Calculated properties

Task: estimate the LDA result for YFeB (P4/nmm) (+3% biaxial strain in the (001) plane, other dimensions held).
Answer: total magnetic moment per atom 0.00 μB/atom